crystal & space group & case & method & remark & result \\
\hline
ferroelectric LiNbO3 & - & Hf dopant on a Nb site (Hf_Nb), under the most favourable growth conditions for the dopant, Δμ_Hf = -9.21 eV and Δμ_Nb = -7.72 eV relative to the elemental phases & r2SCAN with HSE06 band edges + a polaron self-interaction correction & not checked against measurements & E_f(q = 0, E_F = E_VBM) 2.10 eV \\
cuprite Cu2O & - & Ta dopant on a Cu site (Ta_Cu), under the most favourable growth conditions for the dopant, Δμ_Ta = -6.89 eV and Δμ_Cu = 0 eV relative to the elemental phases & r2SCAN with HSE06 band edges & an unsure finite-size correction; not checked against measurements & E_f(q = +3, E_F = E_VBM) 5.58 eV \\
InP & - & I dopant on a P site (I_P), under the most favourable growth conditions for the dopant, Δμ_I = -1.06 eV and Δμ_P = -0.71 eV relative to the elemental phases & r2SCAN+rVV10 with HSE06 band edges + a hydrogenic model with r2SCAN's band mass & not converged with the cell's size; not checked against measurements & E_f(q = +1, E_F = E_VBM) 1.06 eV; E_f(q = 0, E_F = E_VBM) 2.47 eV \\
β-SiC & - & Co dopant on a Si site (Co_Si), under the most favourable growth conditions for the dopant, Δμ_Co = -0.4 eV and Δμ_Si = -0.59 eV relative to the elemental phases & r2SCAN with HSE06 band edges & not checked against measurements & E_f(q = +1, E_F = E_VBM) 2.40 eV; E_f(q = 0, E_F = E_VBM) 3.81 eV; E_f(q = -1, E_F = E_VBM) 5.64 eV; E_f(q = -2, E_F = E_VBM) 7.94 eV; midgap formation energy 3.51 eV \\
2H-MoSe2 & No. 194 & H interstitial (H_i), at the chemical-potential limit giving the lowest formation energy, Δμ(H) = -0.71 eV (elemental reference) & r2SCAN+rVV10 with HSE06 band edges & not checked against measurements & E_f(q = +1, E_F = E_VBM) 0.89 eV; E_f(q = 0, E_F = E_VBM) 1.95 eV; E_f(q = -1, E_F = E_VBM) 3.29 eV; midgap formation energy 1.59 eV \\
rhombohedral ZnInGaO4 & No. 160 & Rh dopant on a Zn site (Rh_Zn), under the most favourable growth conditions for the dopant, Δμ_Rh = 0 eV and Δμ_Zn = -1.7 eV relative to the elemental phases & r2SCAN with HSE06 band edges & an unsure finite-size correction; not checked against measurements & E_f(q = +3, E_F = E_VBM) -2.90 eV \\
monoclinic GaAl7N8 & No. 8 & Ta interstitial (Ta_i), chemically ordered alloy, growth conditions giving the lowest formation energy, Δμ(Ta) = -1.4 eV with respect to elemental Ta & r2SCAN with HSE06 band edges & a lower state may be missing; not checked against measurements & E_f(q = +2, E_F = E_VBM) 5.78 eV; E_f(q = +1, E_F = E_VBM) 8.71 eV; E_f(q = -2, E_F = E_VBM) 21.85 eV; E_f(q = -3, E_F = E_VBM) 27.45 eV \\
zinc-blende GeSi & F-43m & Hf on Ge's site, in the growth that favours it most, with chemical potentials relative to the elements of -1.72 eV for Hf and 0 eV for Ge & r2SCAN with HSE06 band edges & the defect may not keep this charge in a larger cell; not checked against measurements & E_f(q = +1, E_F = E_VBM) 4.71 eV \\
wurtzite CdSe & No. 186 & Ru dopant on a Cd site (Ru_Cd), under the most favourable growth conditions for the dopant, Δμ_Ru = 0 eV and Δμ_Cd = -0.63 eV relative to the elemental phases & r2SCAN+rVV10 with HSE06 band edges & not checked against measurements & E_f(q = +2, E_F = E_VBM) 1.17 eV; E_f(q = +1, E_F = E_VBM) 1.71 eV; E_f(q = 0, E_F = E_VBM) 2.60 eV; E_f(q = -1, E_F = E_VBM) 4.38 eV; midgap formation energy 2.50 eV \\
monoclinic ZrO2 & No. 14 & Sc dopant on a Zr site (Sc_Zr), under the most favourable growth conditions for the dopant, Δμ_Sc = -8.01 eV and Δμ_Zr = -9.04 eV relative to the elemental phases & r2SCAN with HSE06 band edges & not checked against measurements & E_f(q = -1, E_F = E_VBM) 2.53 eV; midgap formation energy -0.07 eV \\
wurtzite BeO & No. 186 & Li interstitial (Li_i), at the chemical-potential limit giving the lowest formation energy, Δμ(Li) = -0.02 eV (elemental reference) & r2SCAN with HSE06 band edges & a lower state may be missing; not checked against measurements & E_f(q = +1, E_F = E_VBM) -2.65 eV; midgap formation energy 2.13 eV \\
diamond-cubic Ge & Fd-3m & Be on Ge's site, in the growth that favours it most, with chemical potentials relative to the elements of 0 eV for Be and 0 eV for Ge & r2SCAN with HSE06 band edges + a hydrogenic model with r2SCAN's band mass & an unsure finite-size correction; not checked against measurements & E_f(q = 0, E_F = E_VBM) 1.26 eV; E_f(q = -1, E_F = E_VBM) 1.27 eV \\
GaP & - & C interstitial (C_i), at the chemical-potential limit giving the lowest formation energy, Δμ(C) = 0 eV (elemental reference) & r2SCAN with HSE06 band edges & a lower state may be missing; not checked against measurements & E_f(q = +2, E_F = E_VBM) 3.84 eV; E_f(q = +1, E_F = E_VBM) 3.78 eV; E_f(q = 0, E_F = E_VBM) 4.72 eV; E_f(q = -1, E_F = E_VBM) 6.19 eV; E_f(q = -2, E_F = E_VBM) 8.39 eV; midgap formation energy 4.72 eV \\
2H-MoS2 & No. 194 & Ni dopant on a Mo site (Ni_Mo), under the most favourable growth conditions for the dopant, Δμ_Ni = -0.71 eV and Δμ_Mo = -2.27 eV relative to the elemental phases & r2SCAN+rVV10 with HSE06 band edges & the defect may not keep this charge in a larger cell; not checked against measurements & E_f(q = +2, E_F = E_VBM) 3.74 eV; E_f(q = -3, E_F = E_VBM) 6.90 eV \\
HfZrO4 & Cmmm & interstitial Si, in the growth that favours it most, with chemical potentials relative to the elements of -0.02 eV for Si & r2SCAN with HSE06 band edges & a lower state may be missing; the host itself is unstable; the chemical potentials are unsure; an unsure finite-size correction; not checked against measurements & E_f(q = +4, E_F = E_VBM) -12.17 eV; midgap formation energy -1.57 eV \\
GaAs & - & Au dopant on a Ga site (Au_Ga), under the most favourable growth conditions for the dopant, Δμ_Au = 0 eV and Δμ_Ga = -0.83 eV relative to the elemental phases & r2SCAN with HSE06 band edges & a lower state may be missing; not checked against measurements & E_f(q = 0, E_F = E_VBM) 1.50 eV \\